First-principles data

According to rev-vdW-DF2, the reaction Ru(Me-amd)2(CO)* → Ru(Me-amd)(CO)* + Me-amd* on Ru(10-11) (Me-amd: N,N'-dimethylacetamidinate) has a breaking Ru-N bond distance at the TS of 2.52 Å, a ν_imag of the transition state (magnitude, slab frozen) of 99 cm⁻¹, a total net Bader charge of the adsorbed species in the TS geometry of -0.86 e and a change in forward activation energy on including zero-point energy of -0.03 eV.